Simulation summary

AgPH₂Se₂ (C2/m, monoclinic) was studied in r²SCAN+rVV10, where its m*e (∥ layers) equals 0.44 m₀, its conduction-band density-of-states effective mass equals 0.81 m₀, its conduction-band effective DOS at 300 K equals 1.8e+19 cm⁻³, its energy separation to the next conduction band equals 0.76 eV, its hole eff. mass equals 0.87 m₀ and its in-plane effective mass of holes equals 0.71 m₀.
Within r²SCAN, Cu₆ZnIn (Pmm2, orthorhombic) is found to have an ωp of 8.11 eV, an rms Fermi velocity ⟨v_F²⟩^(1/2) of 10.7 ×10⁵ m/s, a ρ0 × λ of 8.44 ×10⁻¹⁶ Ω m², a lowest free-carrier plasma energy of 7.46 eV, an ωp,max of 9.02 eV and a product of resistivity and electron mean free path along the most favourable axis of 7.00 ×10⁻¹⁶ Ω m².
Within r²SCAN+rVV10, Ba₆PdN₂ (C2/m, monoclinic) is found to have a formation energy from the elements of -0.46 eV/atom.
BaAg2Al3 (C2/m) was studied in r²SCAN, where its volume per atom equals 22.8 Å³/atom.
Within r²SCAN, WFe₄Ir (F4̄3m, cubic) is found to have an on-site magnetic moment m_W of -0.73 Bohr magnetons, an on-site magnetic moment m_Fe of 2.51 Bohr magnetons and an on-site magnetic moment m_Ir of 0.33 Bohr magnetons.
LaRuGeO (P4/nmm, tetragonal) was studied in r²SCAN+rVV10, where its L* value equals 65, its redness (a*) equals -9, its b* equals 3 and its metric chroma C*ab equals 9.
Within r²SCAN, La₃Ag₂Ga₄ (C2/m, monoclinic) is found to have a width of the hyperbolic region of 0.00 eV and a mean imaginary dielectric constant ε₂ due to interband transitions at wavelengths of 800 to 2500 nm of 31.
Within r²SCAN, Sr₂MgReN₄ (P2₁/m, monoclinic) is found to have an ωp of 0.29 eV, an rms Fermi velocity ⟨v_F²⟩^(1/2) of 0.80 ×10⁵ m/s, a ρ0 × λ of 492 ×10⁻¹⁶ Ω m², a lowest free-carrier plasma energy of 0.28 eV, an ωp,max of 0.31 eV and a product of resistivity and electron mean free path along the most favourable axis of 449 ×10⁻¹⁶ Ω m².